Computed values

[r²SCAN] rhombohedral TiHfBiAgO6 [R3]: total magnetic moment per atom = 0.0 μ_B/atom
[r2SCAN+rVV10] rhombohedral LaTlSe2 [R-3m]: formation energy per atom = -1.6 eV/atom
[r2SCAN+rVV10] monoclinic SnCaTe2 [Pm]: calculated density = 5.35 g cm⁻³, energy relative to the most stable decomposition products = 10 meV atom⁻¹, atomisation energy per atom = 3.77 eV/atom
[an optimally tuned hybrid (PBE-based, with a spin-orbit correction)] BaCa(O2)2 [P-1]: computed Eg^dir − Eg (optimally tuned hybrid) = 0.00 eV
[HSE06] orthorhombic Cd3Cs2Te4 [Ibam]: computed band gap = 2.5 eV [experiment: band gap = 2.45 eV (single crystal, direct, undoped)]
[r2SCAN's bands fitted to HSE06's (with spin-orbit coupling)] rutile germanium dioxide: Eg used (HSE06+SOC) = 3.74 eV
[HSE06] tetragonal Fe2YLuLi2H12 [P-4m2]: computed band gap = 4.0 eV
[r²SCAN] rhombohedral ScYSe2 [R-3m]: total magnetic moment per atom = 0.0 μ_B/atom
[r²SCAN] tetragonal YSiF(111) surface [P4/nmm]: surface formation energy = 0.7 J m-2
[r2SCAN+rVV10] monoclinic GeTe2O8 [Cc]: computed band gap = 2.3 eV
[r²SCAN] orthorhombic bismuth zirconate [P212121]: total magnetic moment per atom = 0.0 μ_B/atom
[r²SCAN] hexagonal FeCa3N3(10-10) surface [P63/m]: surface formation energy = 0.9 J m-2
[HSE06] monoclinic BONH2 [P21/c]: computed band gap = 5.6 eV
[r2SCAN+rVV10] triclinic InDyI3Br [P-1]: bulk modulus K = 11 GPa
[r2SCAN+rVV10] CsGe2Cl5 [Pmn21], (010) surface: surface formation energy = 0.1 J m-2
[r2SCAN+U with the gap of HSE06, with independent particles] NiPd3O6 [Pbam], gap: HSE06, wavelength: 337, period: 93, width: 28, height: 138: n (film, λ = 337 nm) = 3.09, 337 nm k value of the film = 2.24
[r²SCAN] tetragonal RhCoSc2 [P4/mmm]: calculated density = 6.48 g cm⁻³, atomisation energy per atom = 5.24 eV/atom, DOS at the Fermi level = 0.266 per eV per atom
[r²SCAN] hexagonal Al9Cu6MgTb2 [P6/mmm]: electrical resistivity due to phonon scattering at room temperature in the direction of highest conductivity, calculated with r²SCAN = 9.74 μΩ-cm, ρ_max/ρ_min over crystal directions in r2SCAN = 1.86, phonon-limited resistivity at 77 K from the Ziman formula (r2SCAN) = 1.98 μΩ-cm, temperature coefficient of the phonon-limited resistivity at room temperature in r2SCAN = 0.376 % per K, r2SCAN Drude scattering time τ at room temperature = 21.1 fs, plasma energy ħω_p (r2SCAN) = 4.05 eV
[r²SCAN] trigonal Hf3C2O [P-3m1]: bulk modulus K = 223 GPa
[phonons at Γ and the response to a field (r2SCAN)] cubic CoThSb [F-43m], temperature: 900, bands: hse06, carriers: holes, doping: 19: ε_static as supplied to AMSET = 37.7, ħω_po = 20 meV
[PBE0] LaScO3 [R3c]: total (electronic + ionic) dielectric constant = 34 [experiment: LaScO3 (Pnma): static permittivity = 30 (298 K)]
[the Boltzmann equation for a metal (on r2SCAN's electron-phonon coupling, with PBEsol's spin-orbit correction)] C49 hafnium disilicide, spin-orbit: if heavy: ρph(300 K) from r2SCAN with any SOC correction = 18.28 μΩ-cm, minimum eigenvalue of the electron-phonon resistivity tensor ρe-ph at room temperature = 12.89 μΩ-cm, resistivity anisotropy ρ_max/ρ_min = 3.17, electronic mean free path ℓ at room temperature from r²SCAN, with any spin–orbit coupling correction included = 13.2 nm, Drude relaxation time at room temperature (r2SCAN, with any spin-orbit correction) = 18.0 fs, r2SCAN resistivity of a square wire of width 8 nm at room temperature, including any spin-orbit correction = 30.5 μΩ-cm
[r²SCAN] pyrite-type palladium disulfide(100) surface [Pa-3]: E_vac − EF = 5.2 eV
[r²SCAN] CoMn4N5 [I4/m], (310) surface: surface formation energy = 1.0 J m-2